According to r2SCAN on HSE06 geometries, As_Si–Cl_C in 4H-carborundum (4H polytype, charge +1, spin 1/2, on the hexagonal site of C and the hexagonal site of Si, about Cs symmetry, nucleus: C with 4 Si at 1.83 to 1.90 Å, 1.83 Å from the atom with the most spin) (remark: in a test radical the isotropic part was over 25% off the all-electron value) has a ¹³C Fermi contact term a of 31.1 MHz and a ¹³C anisotropic hyperfine parameter b (A∥ = a + 2b) of 1.42 MHz.

According to r2SCAN on HSE06 geometries, an Ag_C center in diamond (carbon) (charge +1, spin 1, about C3v symmetry, nucleus: C with 4 C at 1.53 to 1.55 Å, 2.29 Å from the atom with the most spin, mean of 3 alike) (remark: in a test radical the isotropic part was over 25% off the all-electron value) has a ¹³C Fermi contact term a of 13.3 MHz and a ¹³C anisotropic hyperfine parameter b (A∥ = a + 2b) of 1.87 MHz.

At the DD-PBE0 on HSE06 geometries level, C_Al–Zn_Al in alpha-aluminium oxide in R-3c, #167 (charge +1, spin 1/2, about C1 symmetry, nucleus: C with 3 O at 1.28 to 1.30 Å, part of the defect, 2.83 Å from the atom with the most spin) shows a ¹³C Fermi contact term a of -0.11 MHz, a ¹³C anisotropic hyperfine parameter b (A∥ = a + 2b) of 0.83 MHz and a Voronoi spin population of the atom of 0.000 electrons.